Formula & Space group & Functional & Result \\
\hline
YCr4Al8 & I4/mmm & r2SCAN meta-GGA & formation energy -0.3 eV per atom \\
orthorhombic silicon monophosphide & - & r2SCAN+rVV10 & electrons per atom (filled shells, Si 3p) 2.5; electrons per atom (filled shells, P 3p) 3.6; band centre from the valence band top (filled shells, P 3p) -3.34 eV \\
Ag2 Au1 La8 & C2/m, monoclinic & r2SCAN meta-GGA & states at Fermi level with spin-orbit coupling 0.93 per eV per atom \\
Bi3 In5 S12 & C2/m, monoclinic & r2SCAN meta-GGA & gap slope with pressure -5.4 meV/GPa; calculated gap slope with log volume 0.24 eV; calculated least direct gap slope with log volume 0.67 eV; hydrostatic bulk modulus 43.7 GPa \\
Pd3 Sr5 & I4/mcm, tetragonal & r2SCAN meta-GGA & nearest neighbours (Pd–Pd) 2.76 Å; nearest neighbours (Sr–Pd) 3.21 Å \\
Co2 Ni2 Pt5 & C2/m, monoclinic & r2SCAN meta-GGA & plasma frequency 4.76 eV; rms Fermi velocity 3.91 ×10⁵ m/s; resistivity times mean free path 10.5 ×10⁻¹⁶ Ω m²; lowest plasma frequency 4.48 eV; highest plasma frequency 5.01 eV; resistivity times mean free path along best axis 9.27 ×10⁻¹⁶ Ω m² \\
F9 Mg1 Ni2 Tl3 & P-3m1, trigonal & r2SCAN+U & mean spins with what they induce (Ni) 2 μB \\
Pd1 Pt1 Zn4 & C2/m, monoclinic & r2SCAN meta-GGA & elastic constant (C44) 64.6 GPa; elastic constant (C55) 46.9 GPa; elastic constant (C66) 68.5 GPa; elastic constant (C15) 18.1 GPa; elastic constant (C25) 9.2 GPa; elastic constant (C35) -25.4 GPa \\
Cs2BaP4O12 & I-4 & r2SCAN shifted to the HSE06 gap & onset of direct absorption at 1 per μm 8.22 eV; calculated onset above band gap 0.81 eV; onset of direct absorption at 10 per μm 8.60 eV; direct absorption at 589 nm 0.00 per μm; efficiency of an ideal solar cell 0.5 μm thick by direct absorption 0.0 % \\
Pd1 Ru1 Sc6 & I4/mmm, tetragonal & r2SCAN meta-GGA & mean Bader basin volume (Sc) 18.3 Å³; mean Bader basin volume (Ru) 31.4 Å³; mean Bader basin volume (Pd) 28.0 Å³ \\
K2Sr3Si3O10 & C2/c & r2SCAN shifted to the HSE06 gap & onset of direct absorption at 1 per μm 7.01 eV; calculated onset above band gap 0.68 eV; onset of direct absorption at 10 per μm 7.89 eV; direct absorption at 589 nm 0.00 per μm; efficiency of an ideal solar cell 0.5 μm thick by direct absorption 0.0 % \\
Ga1 K1 O7 P2 & P21/c, monoclinic & r2SCAN meta-GGA & electron mass (along b) 0.46 m_e; electron mass (at 10° from [10−1]) 0.53 m_e; electron mass (at 16° from [101]) 0.55 m_e \\
Co1 Cs2 F6 Tl1 & Immm, orthorhombic & HSE06 hybrid DFT & sizes of the largest moments within atomic spheres (Co) 3.20 μB; sizes of the largest moments within atomic spheres (F) 0.10 μB \\
Co1 Ni1 Y2 & Amm2, orthorhombic & r2SCAN meta-GGA & nearest neighbours (Co–Ni) 2.39 Å; nearest neighbours (Y–Ni) 2.85 Å; nearest neighbours (Y–Co) 2.88 Å \\
Ag8 Al3 Sr3 & C2/m, monoclinic & r2SCAN meta-GGA & absorption of a small sphere in water (400 to 700 nm) 26 μm²/μm³; absorption of a small sphere in water (700 to 1350 nm) 4.8 μm²/μm³ \\
Ge1 N1 Sn1 Sr2 & P21/m, monoclinic & r2SCAN+rVV10 & field gradient Vzz (Sn) -17.6 ×10²¹ V/m²; field gradient's asymmetry (Sn) 0.34; field gradient Vzz (Ge) -5.02 ×10²¹ V/m²; field gradient's asymmetry (Ge) 0.81; quadrupole coupling size (Ge) 23.8 MHz; highest NQR line (Ge) 3.75 MHz \\